First-principles data

[HISS] BaMgAsF, (100) film, about 11 Å thick (on the ordered crystal's own axes): ionization energy = 4.2 eV
[DFT-HSE06] monoclinic Pb2CdO2I2 in C2/m, 2D sheet, 1-layer: electron affinity = 2.7 eV
[r2SCAN+D3(BJ)-ATM] hexagonal Mg3Y3Cu2Ga in P-62m, (10-10)-oriented surface, 19.3-Å-thick slab: density of states within about 0.2 eV of the Fermi level = 0.655 states/eV per atom
[optB88-vdW] monoclinic Li3HTeO4 in P2_1/m, Cu dopant on a Li site (Cu_{Li}) (site 1 of 2), 1-in-12 replacement: theoretical widest gap near the Fermi level = 1.805 eV, theoretical gap between filled and empty levels = 1.805 eV
[DFT-HSE06] HfPd2In in P4/mmm, (110) surface, 7.1 Å film: theoretical band gap = 0.0 eV; vs measured: bulk HfPd2In (Heusler, Fm-3m): band gap 0 eV (a metal, no gap)
[DFT (LDA)] monoclinic Mg11YCu in C2/m, Li dopant on a Mg site (Li_{Mg}) (next to 1 Cu, 9 Mg and 2 Y), 2.27% Li-doped (remark: doubtful): density of states within about 0.4 eV of the Fermi level = 0.503 states/eV per atom
[r2SCAN-L] orthorhombic CaRuGa2 in Pnma, (100)-oriented surface, 11.0-Å-thick slab: density of states within about 0.2 eV of the Fermi level = 0.521 states/eV per atom
[PET-OMat-S (machine-learned potential)] monoclinic La6SiP2Se3 in C2/m, neutral P vacancy defect (Vac_{P}), 36-site supercell, all Δμ = 0 relative to the elemental phases: formation energy = 3.9 eV
[DFT-HSE06] orthorhombic In5N2As3 in Imm2, Sn dopant on an As site (Sn_{As}) (site 1 of 2), 1-in-9 replacement: density of states within about 0.4 eV of the Fermi level = 0.068 states/eV per atom
[DFT-r2SCAN] hexagonal V3C2Si in P6_3/mmc, As dopant on a Si site (As_{Si}), 1-in-8 replacement: substitution energy = 0.4 eV
[DFT-PBEsol] tetragonal In4Ga3N7 in I-4m2: elastic constant C33 = 212.5 GPa, elastic constant C44 = 96.35 GPa, Poisson's ratio (Hill average) = 0.306, Vickers hardness (empirical estimate) = 10.44 GPa
[r2SCAN+D3(BJ)] monoclinic HfZrVTe6 in Cm (remark: doubtful: it includes the strain energy of another functional's geometry): energy of mixing from Zr2VTe6 and Hf2VTe6 in the C2/m structure = -30.39 meV/atom
[DFT-r2SCAN] CdHgZn6Te3Se5 in Cm: volume = 26 Å³ per atom
[rev-vdW-DF2] ZrTaMo2S8 in Pmm2, W substituting for Mo (site 1 of 2), 1 in 4 (remark: doubtful: it includes the strain energy of another functional's geometry): substitution energy = 0.1 eV
[DFT-r2SCAN] hexagonal Hf3Cu4Si2 in P-62m, (10-10)-oriented surface, 5.4-Å-thick slab: theoretical band gap = 0.0 eV
[DFT-HSE06] Rb2NiCl5 in I4mm, (100) surface, 10.5 Å film: surface energy = 0.1 J/m²